Within r2SCAN+rVV10, Ba2ZnMoO6 [Fm-3m] is found to have a G of 67 GPa and an E-modulus of 175 GPa.

Within r2SCAN, Hf2ScN3 [P-3m1] is found to have a G of 183.1 GPa and an E-modulus of 444 GPa.